Simulation summary

Formula; Symmetry; Case; Theory; Result
cobalt metal; #194; step along [1-210] (that of faces tilted towards (10-10)) on the (10-11) surface, average over 8-fold coordinated Co atoms (cutoff 2.92 Å) on the unreconstructed (30-32) vicinal surface, monolayer-high steps, 12.5 Å wide terraces with closely spaced top two planes, edge termination second lowest in PBEsol energy, with 6-fold coordinated Co as its least coordinated atom; PBEsol; "z − z_bulk (z along the outward normal of the vicinal surface) -0.04 Å; mean signed deviation of bond lengths from their bulk values -0.7 %; centre of the occupied d band (εd − EF) -2.00 eV; magnetic moment on the atom 1.77 Bohr magnetons"
elemental silicon; #227; (3 1 0)-oriented surface, relaxed 18.1 Å-thick slab, p(1×1), cut dividing one plane's atoms between the two surfaces, Si at a depth of 1.10 Å below the outermost atom; r2SCAN; "outward relaxation relative to the bulk-terminated position -0.41 Å; magnitude of the lateral shift from the unrelaxed bulk position 1.10 Å; q_Bader -0.32 e; nearest-neighbor Si-Si distance 2.326 Å"